Calculated properties

EtOH adsorbed on bare α-quartz SiO2(0001), closed by siloxane bridges, coverage 0.70 per nm², intact
functional: r2SCAN+rVV10
remark: not checked against measurements
adsorption energy E_ads (negative = exothermic): -0.31 eV